DFT results

Task: estimate the r2SCAN+D3(BJ) result for a substitutional In impurity at the Ge site (In_Ge) in K₃H₂GeNO₃ [P1̄, triclinic] (sublattice concentration 1/4) (remark: doubtful: it includes the strain energy of another functional's geometry).
Answer: energy of substitution 3.9 eV

Task: estimate the mBEEF result for the K₂MgGeS₄ (100) surface [I4̄2m, tetragonal] (7.6-Å-thick slab).
Answer: IP 6.7 eV

Q: What does r²SCAN give for the ScHfRhZn (110) surface [P4mm, tetragonal] (9.1-Å-thick slab)?
A: The mean nearest-neighbour (NN) spacing is 2.718 Å, the distance between the top and bottom atomic planes of the slab is 7.111 Å and the minimum atomic pair distance r_min is 2.604 Å.

Task: estimate the OFR2 result for a neutral Te-on-Sb antisite (site 1 of 2) in Ba8Sb5Te [I-4] (28-atom cell, from the pure elements) (remark: doubtful: it includes the strain energy of another functional's geometry).
Answer: defect formation energy -1.9 eV

Task: estimate the r²SCAN result for a neutral Mg-site vacancy (V_Mg) in Mg₃Y₃IrPt₂ [P31m, trigonal] (supercell of 27 atoms).
Answer: average nearest-neighbor outward relaxation at the defect site -0.006 Å and maximum host-atom displacement 0.151 Å

Task: estimate the HSE result for a (010)-oriented film of FeCo₅ (ca. 10 Å thick, outermost cobalt exchanged for nickel).
Answer: magnetic moment 1.7 μ_B/atom

Task: estimate the r²SCAN result for the PtAl₄Ge (101) surface [P4/mmm, tetragonal] (3.4-Å-thick slab).
Answer: electronic density of states near the Fermi level (within about 0.2 eV) 0.258 states/eV per atom

Q: What does HSE12 give for a (110) film of WIr (about 8 Å thick ({100} on the underlying cubic axes), with Ni for the outermost Ir)?
A: The work function is 4.1 eV.

Q: What does r²SCAN give for EuRhAl₄SiGe [I4/mmm, tetragonal] (remark: doubtful: it includes the strain energy of another functional's geometry)?
A: The ΔE_mix vs. P4/mmm EuRhAl₄Si₂ and P4/mmm EuRhAl₄Ge₂ is 1.381 meV per atom.

Q: What does DFT-LDA give for a substitutional P impurity at the C site (P_C) in H₆CdI₂C₂N₂O₂ [P1̄, triclinic] (sublattice concentration 1/4)?
A: The cell spin magnetic moment is 1 μB and the highest spin moment of any atom is 0.448 μB.

Task: estimate the vdW-DF3-opt2 result for SrAgSi [P6₃/mmc, hexagonal].
Answer: electronic density of states near the Fermi level (within about 0.4 eV) 0.715 states/eV per atom

Q: What does HSE give for the (10-10) surface of GdNiAl [P-62m] (11.8 Å film) (remark: doubtful: it includes the strain energy of another functional's geometry)?
A: The E_surf is 1.5 J/m².